First-principles data

Compound	Space group	Functional	Compression modulus [GPa]
BaTiN2	Pbca	r²SCAN+rVV10	80
Ir₅Si₃	R-3m, #166	r2SCAN	270